Computed values

Task: estimate the harmonic transition-state theory on optB88-vdW//rev-vdW-DF2 result for the decomposition of SiHCl3* to SiCl3* and H* on the Sc/Si-terminated (010) surface of ScSi indexed with c < a < b (remark: the same calculation in rev-vdW-DF2 missed its lab check on barriers; the path may rise further; it probably has a faster way to split; only an estimate, as no saddle converged; a reactant or product has no intact minimum; further bonds break past the saddle).
Answer: log10(k_rev/s⁻¹) at 300 °C, per site at unit coverages 13.1

Q: What does harmonic transition-state theory on rev-vdW-DF2 give for the reaction Ni(Cp)* → Ni(cyclo[CCHCHCHCH])* + H* on Ni-terminated δ-Ni2Si(100) (axes b < a < c) (remark: this method missed its lab check on barriers; an adsorbate's ring lies on the surface, and has nearly left its metal)?
A: The log10(k_rev/s⁻¹) at 300 °C, per site at unit coverages is 11.1.

Q: What does harmonic transition-state theory on r2SCAN+rVV10//rev-vdW-DF2 give for the reaction Si2H6* → SiH3SiH2* + H* on Rh(211) precovered with 1.7 acac per nm² (1.78 nm² cell, acac: acetylacetonate) (remark: the same calculation in rev-vdW-DF2 missed its lab check on clean surfaces' barriers; only an estimate, as no saddle converged; the slab's lower magnetic state isn't used)?
A: The log10(k_rev/s⁻¹) at 300 °C, per site at unit coverages is -23.8 and the log10 of the reactive uptake coefficient at 300 °C, excluding site blocking by the layer is -16.2.

Task: estimate the harmonic transition-state theory on RPBE//rev-vdW-DF2 result for the reaction MoCp2* → Mo(cyclo[CCHCHCHCH])(Cp)* + H* on Si-terminated hexagonal MoSi2(10-11) (remark: a lower path, on which other bonds change too, may exist; a much lower path may exist).
Answer: log10(k_rev/s⁻¹) at 300 °C, per site at unit coverages -3.4

Task: estimate the harmonic transition-state theory on RPBE//rev-vdW-DF2 result for the reaction Al(CH3)3* + WBr5* → Al(CH3)3Br* + WBr4* on W(110) (remark: a bond is so stretched that an adsorbate may be little more than its pieces; only an estimate, as no saddle converged).
Answer: log10(k_rev/s⁻¹) at 300 °C, per site at unit coverages 3.2

Task: estimate the harmonic transition-state theory on RPBE//rev-vdW-DF2 result for scission of SiH3CH3* into CH3* and SiH3* on Si-terminated TiSi2 (111) in the C54 structure, precovered with 1.7 C6H6 per nm² (1.82 nm² cell).
Answer: log10(k_rev/s⁻¹) at 300 °C, per site at unit coverages 6.5 and log10 of the reactive uptake coefficient at 300 °C, excluding site blocking by the layer -13.4

Q: What does harmonic transition-state theory on r2SCAN+rVV10//rev-vdW-DF2 give for the surface reaction Si3H8_ads → SiH3SiH2SiH2_ads + H_ads on Ti5Si3(0001), Si/Ti termination (remark: the same calculation in rev-vdW-DF2 missed its lab check on barriers; run without spin, with rev-vdW-DF2's change with spin added; the program warned about an electronic state; an adsorbate has partly split; it probably has a faster way to split)?
A: The log10(k_rev/s⁻¹) at 300 °C, per site at unit coverages is -7.0.

Q: What does harmonic transition-state theory on rev-vdW-DF2 give for the reaction Ru(C2H5)Cp(CO)2* + O* → Ru(C2H4)Cp(CO)2* + OH* on Ru(0001) (remark: this method missed its lab check on barriers; a ligand is bound by another atom than usual; an adsorbate's ring lies on the surface, and has nearly left its metal)?
A: The log10(k_rev/s⁻¹) at 300 °C, per site at unit coverages is -8.9.

Q: What does harmonic transition-state theory on r2SCAN+rVV10//rev-vdW-DF2 give for the reaction Ir(cod)(Cp)* → Ir(cod)* + (Cp)* on Ir(211) (cod: 1,5-cyclooctadiene) (remark: the same calculation in rev-vdW-DF2 missed its lab check on barriers; the path may rise further; only an estimate, as no saddle converged)?
A: The log10(k_rev/s⁻¹) at 300 °C, per site at unit coverages is -18.9.

Task: estimate the harmonic transition-state theory on RPBE//rev-vdW-DF2 result for CCO* dissociation into CO* and C* on Mo(321) with 18.9 preadsorbed O atoms per nm² (1.11 nm² cell) (remark: the surface itself rearranges; the layer rearranges into a higher form than its reference, and a lower one may exist; an adsorbed state may be short-lived; the layer has a lower arrangement that the search missed; counts from the reactant's rearranged layer; may include a further rebuilding of the surface).
Answer: log10(k_rev/s⁻¹) at 300 °C, per site at unit coverages -34.3

Q: What does harmonic transition-state theory on rev-vdW-DF2 give for the reaction SiH3Cl* → SiH3* + Cl* on Si-terminated NiSi2(111) precovered with 1.7 PF3 per nm² (1.15 nm² cell) (remark: this method missed its lab check on clean surfaces' barriers; an adsorbed state may be short-lived; only an estimate, as no saddle converged)?
A: The log10(k_rev/s⁻¹) at 300 °C, per site at unit coverages is -1.1.

Task: estimate the harmonic transition-state theory on optB88-vdW//rev-vdW-DF2 result for SiH3CH3* dissociation to CH3* and SiH3* on the Si-terminated CoSi2(111) surface at a precoverage of 5.4 Co nm⁻² (1.12 nm² cell) (remark: the same calculation in rev-vdW-DF2 missed its lab check on clean surfaces' barriers; the program warned about an electronic state; only an estimate, as no saddle converged).
Answer: log10(k_rev/s⁻¹) at 300 °C, per site at unit coverages 3.1

Task: estimate the harmonic transition-state theory on RPBE//rev-vdW-DF2 result for SiF3N(CH3)2* dissociation to N(CH3)2* + SiF3* on Mo5Si3(110)-Si (remark: DFT didn't follow the whole path).
Answer: log10(k_rev/s⁻¹) at 300 °C, per site at unit coverages 2.9 and log10 of the reactive sticking probability at 300 °C -13.4

Q: What does harmonic transition-state theory on rev-vdW-DF2 give for the reaction CH3C(CH2)CH3* → CH3C(CH2)CH2* + H* on Al/Cu-terminated θ-CuAl2(101) (remark: this method missed its lab check on barriers; the surface itself rearranges)?
A: The log10(k_rev/s⁻¹) at 300 °C, per site at unit coverages is 8.4.

Q: What does harmonic transition-state theory on optB88-vdW//rev-vdW-DF2 give for I* + H2O* → OH* + HI* on Al-terminated Ni2Al3(10-11) (remark: the same calculation in rev-vdW-DF2 missed its lab check on barriers)?
A: The log10(k_rev/s⁻¹) at 300 °C, per site at unit coverages is 11.8.

Q: What does harmonic transition-state theory on RPBE//rev-vdW-DF2 give for the reaction cyclo[C(CH3)(SiCl3)CHCHCHCH]* → (MeCp)* + SiCl3* on Si-terminated HfSi(210) (axes b < c < a)?
A: The log10(k_rev/s⁻¹) at 300 °C, per site at unit coverages is -15.1 and the log10 of the reactive sticking probability at 300 °C is -18.6.

Q: What does harmonic transition-state theory on RPBE//rev-vdW-DF2 give for the reaction [CH3][N]1[SiH2]2[N]([CH3])[C]12[CH3]* → cyclo[C(CH3)N(CH3)SiH2N(CH3)]* on Ni/Si-terminated NiSi(010) (axes b < a < c) (remark: further bonds break past the saddle)?
A: The lg(k_rev/s⁻¹) at 300 °C is 8.0.

Q: What does harmonic transition-state theory on optB88-vdW//rev-vdW-DF2 give for the decomposition of surface-bound Zn(C2H5)Cl to surface-bound Zn(C2H5) and chlorine adatom on Co(0001) (remark: the same calculation in rev-vdW-DF2 missed its lab check on barriers; no saddle, as the path falls straight to the products; a reactant or product has no intact minimum)?
A: The log10(k_rev/s⁻¹) at 300 °C, per site at unit coverages is 3.8.

Task: estimate the harmonic transition-state theory on optB88-vdW//rev-vdW-DF2 result for the elementary step SiH4(ads) + F(ads) → SiH3(ads) + HF(ads) on Si-terminated NbSi2(10-12) at a precoverage of 16.3 F nm⁻² (1.53 nm² cell) (remark: the same calculation in rev-vdW-DF2 missed its lab check on clean surfaces' barriers; the surface itself rearranges; the layer rearranges into a higher form than its reference, and a lower one may exist; the layer has a lower arrangement that the search missed; may include a further rebuilding of the surface; only an estimate, as no saddle converged).
Answer: log10(k_rev/s⁻¹) at 300 °C, per site at unit coverages 0.9

Q: What does harmonic transition-state theory on optB88-vdW//rev-vdW-DF2 give for the reaction Ru(C6H6)(chd)* → Ru(cyclo[CH2CHCHCHCHCH])(C6H6)* + H* on Al/Ru-terminated RuAl(110) (chd: 1,3-cyclohexadiene) (remark: the same calculation in rev-vdW-DF2 missed its lab check on barriers; an adsorbate's ring lies on the surface, and has nearly left its metal; the barrier may be too low, as DFT didn't follow the whole path)?
A: The log10(k_rev/s⁻¹) at 300 °C, per site at unit coverages is -6.2.

Task: estimate the harmonic transition-state theory on r2SCAN+rVV10//rev-vdW-DF2 result for the reaction H2* + O* → OH* + H* on Si-terminated Mo3Si(110) precovered with 14.8 O per nm² (1.35 nm² cell) (remark: the same calculation in rev-vdW-DF2 missed its lab check on clean surfaces' barriers; the surface itself rearranges; the layer rearranges into a higher form than its reference, and a lower one may exist; the layer has a lower arrangement that the search missed; may be too fast, as any rise to the separated fragments isn't counted).
Answer: log10(k_rev/s⁻¹) at 300 °C, per site at unit coverages -10.9

Q: What does harmonic transition-state theory on optB88-vdW//rev-vdW-DF2 give for Si2H6* → 2 SiH3* on mixed Co/Si-terminated CoSi(100) with 3.4 CO/nm² preadsorbed (1.17 nm² cell) (remark: the same calculation in rev-vdW-DF2 missed its lab check on clean surfaces' barriers)?
A: The log10(k_rev/s⁻¹) at 300 °C, per site at unit coverages is 6.0 and the log10 of the reactive uptake coefficient at 300 °C, excluding site blocking by the layer is 0.0.

Q: What does harmonic transition-state theory on optB88-vdW//rev-vdW-DF2 give for the reaction Ni(CH2CHCH2)(Cp)* → Ni(cyclo[CCHCHCHCH])(CH2CHCH2)* + H* on Al/Ni-terminated NiAl(110) (remark: the same calculation in rev-vdW-DF2 missed its lab check on barriers; an adsorbate's ring lies on the surface, and has nearly left its metal)?
A: The log10(k_rev/s⁻¹) at 300 °C, per site at unit coverages is -0.5.

Q: What does harmonic transition-state theory on r2SCAN+rVV10//rev-vdW-DF2 give for the elementary step Ta(CH3)3(NH3)Cl2* → Ta(CH3)3(NH2)Cl2* + H* on the N-terminated (10-11) surface of ε-phase TaN (remark: the same calculation in rev-vdW-DF2 missed its lab check on barriers; a bond is so stretched that an adsorbate may be little more than its pieces; a pose with a barely broken bond is lower; the barrier may be far too high, as the path may not begin at the reactant's lowest pose; only an estimate, as no saddle converged; further bonds break past the saddle)?
A: The log10(k_rev/s⁻¹) at 300 °C, per site at unit coverages is -3.4.

Task: estimate the harmonic transition-state theory on rev-vdW-DF2 result for the elementary step SiH2Cl2* → SiH2Cl* + Cl* on tetragonal WSi2(112) (Si termination) with CH3 pre-adsorbed at 4.8 per nm² (1.24 nm² cell) (remark: this method missed its lab check on clean surfaces' barriers; the surface itself rearranges; the layer rearranges into a higher form than its reference, and a lower one may exist; the barrier may be too high, as the path starts above the reactants' lowest state).
Answer: log10(k_rev/s⁻¹) at 300 °C, per site at unit coverages 2.9

Q: What does harmonic transition-state theory on RPBE//rev-vdW-DF2 give for C–SiI3 bond scission in cyclo[C(CH3)(SiI3)CHCHCHCH]* giving (MeCp)* + SiI3* on Si-terminated ZrSi2(021) (lattice axes c < a < b)?
A: The log10(k_rev/s⁻¹) at 300 °C, per site at unit coverages is -5.0 and the log10 of the reactive sticking probability at 300 °C is -18.6.